Calculated properties

| compound | space group | theory | min. optical phonon freq. at Γ (imag. as negative) [cm⁻¹] |
|---|---|---|---|
| monoclinic NbIn2SbO8 | P2 | CHGNet 0.3.0 (machine-learned potential) | 97.56 |
| C5H5NS3 | P-1 | rVV10 | 39.64 |
| tetragonal ordered Ta0.4Nb0.6 | I4/mmm | PET-OMat-S (machine-learned potential) | 50.26 |
| tetragonal GaCd2LiSe4 | I-4 | DFT-r2SCAN | 50.54 |